Crystal & Symmetry & Method & Valence-band separation E$_{v1}$ − E$_{v2}$ [eV] \\
\hline
Cs2PdH4 & P42/mnm & r2SCAN+rVV10 & 0.00 \\
monoclinic I$_{4}$K$_{2}$RbTl & P2/m & r2SCAN+rVV10 & 0.42 \\
Cs$_2$PdF$_4$ & P4/mmm, No. 123 & r2SCAN & 0.18 \\
RbKBi$_2$S$_4$ & C2, No. 5 & r2SCAN+rVV10 & 0.21 \\
K3AuGe4 & Pmmn & r2SCAN & 0.00 \\
AgBi$_3$Te$_5$ & C2/m, No. 12 & r2SCAN+rVV10 & 0.36 \\
CeHf$_3$O$_8$ & P$\bar{1}$, No. 2 & r2SCAN & 0.01 \\
CaSn$_3$(P$_2$O$_7$)$_2$ & P2$_1$/c, No. 14 & r2SCAN & 0.00 \\
lithium hydrogen phosphate (Li$_2$HPO$_4$) & Pmn2$_1$, No. 31 & r2SCAN & 0.19 \\
potassium tetrachlorostannate(II) (K$_2$SnCl$_4$) & Cmmm, No. 65 & r2SCAN+rVV10 & 1.89 \\
Rb$_3$TiOF$_5$ & I4mm, No. 107 & r2SCAN & 0.00 \\
lanthanum lutetium oxide (LaLuO$_3$) & R$\bar{3}$c, No. 167 & r2SCAN & 0.32 \\
HgInPSe & R3m, No. 160 & r2SCAN+rVV10 & 0.00 \\
RuSi4P4 & P1 & r2SCAN & 0.19 \\
LaAuS$_2$ & Pc, No. 7 & r2SCAN+rVV10 & 0.49 \\
Hf3O3N2 & Cm & r2SCAN & 0.20 \\